First-principles data

a-B0.54Si0.31Na0.15O1.51 by r²SCAN+rVV10 (remark: a learned potential made the glass) -> density 2.118 g/cm³, Young's modulus 36.8 GPa, mean coordination of the cations 3.76, mean bond length 1.686 Å, formation energy -2.66 eV/atom
amorphous silicon calcium oxynitride (Si0.67Ca0.33O1.256N0.276) by r²SCAN+rVV10 (remark: a learned potential made the glass) -> density 2.746 g/cm³, Young's modulus 91.2 GPa, mean coordination of the cations 4.68, mean bond length 1.984 Å, formation energy -2.76 eV/atom
a-Te0.4Ge0.32As0.18Sb0.1 by a learned potential -> density 5.369 g/cm³, number density 32.35 atoms/nm³, mean coordination 3.08
amorphous Ni61Ta29Si10 by DFT (r2SCAN) (remark: a learned potential made the glass) -> density 11.83 g/cm³, mean coordination 12.1, mean bond length 2.620 Å, formation energy -0.252 eV/atom
a-Hf0.49Ta0.23Mg0.17Al0.11O1.89 by r²SCAN+rVV10 (remark: a learned potential made the glass) -> density 7.802 g/cm³, Young's modulus 131 GPa, mean coordination of the cations 5.80, mean bond length 2.037 Å, formation energy -3.40 eV/atom
a-Ta0.68Al0.32O2.18 by r²SCAN+rVV10 (remark: a learned potential made the glass) -> density 6.603 g/cm³, Young's modulus 97.0 GPa, mean coordination of the cations 5.26, mean bond length 1.915 Å, formation energy -3.07 eV/atom
a-Hf0.37Zn0.37Ta0.26O1.76 by r²SCAN+rVV10 (remark: a learned potential made the glass) -> density 7.951 g/cm³, Young's modulus 113 GPa, mean coordination of the cations 5.48, mean bond length 2.036 Å, formation energy -2.92 eV/atom
amorphous Hf66Si18Sr16 oxynitride with 32% N by r²SCAN+rVV10 (remark: a learned potential made the glass) -> density 7.761 g/cm³, Young's modulus 130 GPa, mean coordination of the cations 5.73, mean bond length 2.171 Å, formation energy -2.88 eV/atom
amorphous Al48Zr31La21 oxynitride with 13% N by r²SCAN+rVV10 (remark: a learned potential made the glass) -> density 4.791 g/cm³, Young's modulus 121 GPa, mean coordination of the cations 5.49, mean bond length 2.126 Å, formation energy -3.21 eV/atom
amorphous zirconium lanthanum oxynitride (Zr0.54La0.46O1.493N0.185) by r²SCAN+rVV10 (remark: a learned potential made the glass) -> density 5.874 g/cm³, Young's modulus 103 GPa, mean coordination of the cations 6.39, mean bond length 2.311 Å, formation energy -3.46 eV/atom
amorphous B53Si47 oxynitride with 45% N by r²SCAN+rVV10 (remark: a learned potential made the glass) -> density 2.275 g/cm³, Young's modulus 95.7 GPa, mean coordination of the cations 3.42, mean bond length 1.560 Å, formation energy -1.87 eV/atom
amorphous Sn46Zn29Mg25 oxide by r²SCAN+rVV10 (remark: a learned potential made the glass) -> density 5.731 g/cm³, Young's modulus 120 GPa, mean coordination of the cations 5.24, mean bond length 2.046 Å, formation energy -1.96 eV/atom
a-Te0.37Se0.32Si0.31 by r²SCAN+rVV10 (remark: a learned potential made the glass) -> density 3.916 g/cm³, Young's modulus 13.3 GPa, mean coordination 2.63, mean bond length 2.430 Å, formation energy -0.178 eV/atom
a-Te0.51Ge0.49 by r²SCAN+rVV10 (remark: a learned potential made the glass) -> density 5.524 g/cm³, Young's modulus 30.0 GPa, mean coordination 2.99, mean bond length 2.698 Å, formation energy 0.0647 eV/atom
a-Ge0.5Te0.38As0.12 by r²SCAN+rVV10 (remark: a learned potential made the glass) -> density 5.387 g/cm³, Young's modulus 35.9 GPa, mean coordination 3.16, mean bond length 2.613 Å, formation energy 0.0821 eV/atom
a-In0.4Sn0.4W0.2O2 by r²SCAN+rVV10 (remark: a learned potential made the glass) -> density 6.697 g/cm³, Young's modulus 102 GPa, mean coordination of the cations 5.69, mean bond length 2.063 Å, formation energy -1.89 eV/atom
Co0.63B0.24W0.13 metallic glass by DFT (r2SCAN) (remark: a learned potential made the glass) -> density 10.44 g/cm³, mean coordination 12.0, mean bond length 2.427 Å, formation energy 0.0557 eV/atom
a-Ge0.4Si0.21Te0.21Se0.18 by r²SCAN+rVV10 (remark: a learned potential made the glass) -> density 4.619 g/cm³, Young's modulus 41.8 GPa, mean coordination 3.23, mean bond length 2.493 Å, formation energy 0.0128 eV/atom
a-Ba0.4Hf0.3Zr0.3O1.6 by r²SCAN+rVV10 (remark: a learned potential made the glass) -> density 6.330 g/cm³, Young's modulus 79.4 GPa, mean coordination of the cations 6.34, mean bond length 2.397 Å, formation energy -3.52 eV/atom
amorphous magnesium silicon tantalum oxynitride (Mg0.52Si0.38Ta0.1O0.765N0.51) by a learned potential -> density 3.656 g/cm³, number density 82.39 atoms/nm³, mean coordination of the cations 4.51
a-Hf0.54Sc0.46O1.77 by r²SCAN+rVV10 (remark: a learned potential made the glass) -> density 7.218 g/cm³, Young's modulus 160 GPa, mean coordination of the cations 6.27, mean bond length 2.110 Å, formation energy -3.77 eV/atom
amorphous silicon calcium oxynitride (Si0.78Ca0.22O0.516N0.842) by r²SCAN+rVV10 (remark: a learned potential made the glass) -> density 2.962 g/cm³, Young's modulus 156 GPa, mean coordination of the cations 4.50, mean bond length 1.945 Å, formation energy -1.86 eV/atom
amorphous aluminum oxynitride (AlO0.766N0.49) by r²SCAN+rVV10 (remark: a learned potential made the glass) -> density 3.056 g/cm³, Young's modulus 186 GPa, mean coordination of the cations 4.20, mean bond length 1.839 Å, formation energy -2.43 eV/atom
Co0.55B0.35Sc0.1 metallic glass by DFT (r2SCAN) (remark: a learned potential made the glass) -> density 6.887 g/cm³, mean coordination 11.6, mean bond length 2.390 Å, formation energy -0.163 eV/atom
a-Te0.39Sb0.3Ge0.16Se0.15 by r²SCAN+rVV10 (remark: a learned potential made the glass) -> density 5.609 g/cm³, Young's modulus 23.9 GPa, mean coordination 2.85, mean bond length 2.774 Å, formation energy -0.0255 eV/atom
a-Hf0.52Ta0.27Al0.21O2.03 by r²SCAN+rVV10 (remark: a learned potential made the glass) -> density 7.985 g/cm³, Young's modulus 132 GPa, mean coordination of the cations 5.87, mean bond length 2.023 Å, formation energy -3.41 eV/atom
HfLaTiOx glass (Hf:La:Ti = 74:14:12) by r²SCAN+rVV10 (remark: a learned potential made the glass) -> density 8.394 g/cm³, Young's modulus 130 GPa, mean coordination of the cations 6.41, mean bond length 2.150 Å, formation energy -3.70 eV/atom
a-Si0.71Al0.18B0.11O1.86 by r²SCAN+rVV10 (remark: a learned potential made the glass) -> density 2.362 g/cm³, Young's modulus 75.5 GPa, mean coordination of the cations 3.93, mean bond length 1.622 Å, formation energy -2.94 eV/atom
Fe0.66Co0.16Zr0.12Si0.06 metallic glass by DFT (r2SCAN) (remark: a learned potential made the glass) -> density 7.483 g/cm³, mean coordination 12.5, mean bond length 2.652 Å, formation energy -0.00696 eV/atom
a-Se0.53Ge0.47 by r²SCAN+rVV10 (remark: a learned potential made the glass) -> density 4.691 g/cm³, Young's modulus 27.5 GPa, mean coordination 2.93, mean bond length 2.475 Å, formation energy -0.138 eV/atom
amorphous aluminum hafnium oxynitride (Al0.56Hf0.44O0.688N0.688) by r²SCAN+rVV10 (remark: a learned potential made the glass) -> density 6.571 g/cm³, Young's modulus 164 GPa, mean coordination of the cations 4.84, mean bond length 1.989 Å, formation energy -2.42 eV/atom
a-Al0.62La0.31Sc0.07Ox by r²SCAN+rVV10 (remark: a learned potential made the glass) -> density 4.398 g/cm³, Young's modulus 110 GPa, mean coordination of the cations 5.24, mean bond length 2.101 Å, formation energy -3.45 eV/atom